ordered Hf₀.₅Ti₀.₅O₂ (I4₁md, No. 109), at 15 GPa by DFT-LDA -> average volume per atom 11 A^3/atom